DFT results

Calculations on orthorhombic ZrTi$_3$Ta$_4$Si$_4$ (Amm2, No. 38) with r2SCAN (remark: doubtful: the cell and its end members may not have kept one structure) yield a formation energy referenced to the I4/mmm phases of ZrTaSi and TiTaSi of 15.22 meV/atom.

With r2SCAN, we obtain for tetragonal ZrTiTa$_2$Si$_2$ (I4mm, No. 107) (remark: doubtful: the cell and its end members may not have kept one structure) a formation energy referenced to the I4/mmm phases of ZrTaSi and TiTaSi of 16.71 meV/atom.